Calculated properties

[DFT-r2SCAN] 4H-carborundum, B–H complex (B_C–H_i), on the quasi-cubic site of C, net spin 1 μB at charge -1 and 0 μB at charge -2 (remark: one charge is never the lowest (negative U); the pair isn't bound at some charges; one vibration describes it poorly; such values missed their lab check): S (q = -1, from the q = -2 geometry) = 9.0, effective phonon energy ħΩ in charge state -1, along the -1/-2 configuration coordinate = 99 meV, effective phonon energy ħΩ in charge state -2, along the -1/-2 configuration coordinate = 103 meV, emission FWHM at 0 K for hole capture in charge state -2 = 0.44 eV
[r2SCAN on r2SCAN+rVV10 geometries] a-Al2O3 (7.2 OH/nm²), intact adsorbed (2,4-dimethylpentadienyl)(ethylcyclopentadienyl)ruthenium, coverage 0.90 per nm² (remark: one small patch, and a learned potential made the glass; the surface is metastable, as it has a lower form): vacuum level (VL) shift due to the adsorbate, referenced to the adsorbate-free surface = -0.48 eV
[DFT-HSE06] m-zirconium(IV) oxide, Mn substitutional on Zr (MnZr), charge +1, spin 2, about C1 symmetry, nucleus: Mn with 6 O at 1.83 to 2.05 Å, part of the defect and with the most spin (remark: transition-metal guests' couplings missed their lab check; the orbital term is left out, and may be large): ⁵⁵Mn principal hyperfine coupling constant of smallest magnitude = -86.5 MHz, intermediate-magnitude principal value of the ⁵⁵Mn hyperfine tensor = -103 MHz, strongest principal component of the manganese-55 hyperfine interaction = -107 MHz, core-polarization (CP) term of the ⁵⁵Mn isotropic HFCC = -193 MHz
[DFT-r2SCAN] AlTi2C (space group #194), Sb diffusion by exchange with a vacancy, on Al's site, paired with a vacancy of Al: Q_Bader(Sb), lowest-energy state = -1.43 e, m_Sb, lowest-energy state = 0 μ_B, relaxation volume in the lowest-energy state = 2.6 Å³, shortest Sb-Ti distance in the lowest-energy state = 2.84 Å, shortest Sb-Al distance in the lowest-energy state = 3.15 Å
[r2SCAN+rVV10] short-circuited Ru(0001)/Hf0.5Zr0.5O2(111)/Ru(0001) capacitor with a polar Pca2_1 film, 6 cation planes thick, ordered alloy, hcp Ru strained to fit the film, single domain, polarization counted from cubic fluorite (remark: not checked against measurements): lower principal epitaxial strain of the electrode on the film (tensile positive) = -0.1 %, maximum in-plane principal strain applied to the electrode to match the film (positive for tension) = 2.6 %
[RPBE at r2SCAN's lattice] bixbyite yttrium sesquioxide, Ca–N complex (CaY–NO), charge +3, C1 symmetry, local vibrational mode: the 3rd highest of 3, mostly of atoms other than the defect's N (remark: its lab check passed, but had no case like this): ω_harm = 668 1/cm
[ωB97M-V/C-PCM//B3LYP-D4 with no outer waters] aqueous reaction [Sc(SO4)(H2O)5]+ + SO42- ⇄ [Sc(SO4)2(H2O)4]- + H2O, ligand, in any protonation state: sulfate (remark: the same calculation in ωB97M-V/SMD missed its lab check): base-10 logarithm of the binding constant K at 25 °C = 19.1
[rev-vdW-DF2] reaction of adsorbed H2O2 with adsorbed O to give adsorbed OOH and adsorbed OH on Mo(110) pre-covered with 10.7 O atoms per nm², 1.12 nm² cell (remark: this method missed its lab check on clean surfaces' barriers; a bond is so stretched that an adsorbate may be little more than its pieces; a pose with a barely broken bond is lower; includes a transfer of charge that depends on the cell, and is probably overstated; an adsorbed state may be short-lived; the layer has a lower arrangement that the search missed; the layer rearranges into a higher form than its reference, and a lower one may exist; only an estimate, as no saddle converged): activation energy of the reverse reaction from the separately adsorbed products = 1.17 eV
[ωB97M-V/SMD//B3LYP-D4 with no outer waters] aqueous [Sr(C6H6O7)(H2O)6], dodecahedral, singlet, ligand bound by 2 carboxyl O, protonated at alcohol O and carboxyl O; ligand, in any protonation state: citrate: IAO-derived charge on the strontium atom = 1.77 e, intrinsic atomic orbital charge on the citrate ligand = -1.85 e, ⟨q_IAO⟩ of the H₂O ligands = 0.01 e, highest IAO charge on any H atom = 0.424 e
[DD-r2SCAN + one-dimensional multiphonon theory with HSE06 coupling] GaN (gallium mononitride), S–vacancy complex (SN–VGa), net spin 2 μB at charge 0 and 1 μB at charge -1 (remark: from an extrapolated curve; other routes probably dominate; such values missed their lab check badly, and real capture can be far faster): hole trapping cross-section at 300 K, direct multiphonon mechanism, trap charge -1 before capture = 5.7e-20 cm²
[DFT-r2SCAN] heavily doped SiGe (F-43m) with 1.56% substitution of Ge by Pb ([Pb] = 3.7×10²⁰ cm⁻³), ordered alloy, periodic array of neutral dopants, at the undoped r2SCAN lattice, no spin-orbit coupling (remark: not checked against measurements): root-mean-square matrix element for electron scattering by dopants, multiplied by the cell volume, at wavevector transfer 0.57 Å⁻¹ and 0.04 eV from the band edge = 2 eV Å³
[DFT-r2SCAN] Ga on Ta's site in amorphous TaC, mean over sites (remark: not checked against measurements; a learned potential made the glass; some hops end in hardly any well; other atoms move most in some hops; some hops don't start from their lowest state; sites were chosen for an easy hop of the host's atom): vacancy exchange barrier with a neighboring Ta vacancy = 0.42 eV
[DD-PBE0 on HSE06 geometries] hexagonal lanthanum sesquioxide, Ni substitutional on La (NiLa), charge -2, spin 1/2, about C1 symmetry, nucleus: Ni with 3 O at 1.94 to 2.10 Å and 2 La at 3.00 to 3.02 Å, part of the defect and with the most spin: integrated spin magnetization in the atom's Voronoi volume = 0.961 electrons
[DFT-r2SCAN] TaC (tantalum(IV) carbide) (space group #225), isolated 1.93 nm thick (111) slab, 15 atomic layers, both faces Ta-terminated, 300 K, current along [1-21] (remark: not checked against measurements): ballistic conductance per width G/W at -0.2 eV relative to the Fermi level = 13.1 G₀/nm, ballistic conductance per width G/W at -0.1 eV relative to the Fermi level = 13.8 G₀/nm, ballistic conductance per width G/W at +0.1 eV relative to the Fermi level = 11.6 G₀/nm, ballistic conductance per width G/W at +0.2 eV relative to the Fermi level = 12.1 G₀/nm
[ωB97X-D3(BJ)] gaseous Si(CH3)3(OCH(CH3)2): molecular dipole moment = 1.06 D
[r2SCAN+rVV10 with HSE06 band edges] MgZnSe2 (space group P-4m2), Rh on Zn's site, an ordered alloy (remark: less sure for a partly filled d or f shell; a charge may not be stable; the host's gap may be too narrow): trap level E_t − E_v (2+/+) = 0.17 eV, trap depth E_c − E_t (2+/+) = 2.77 eV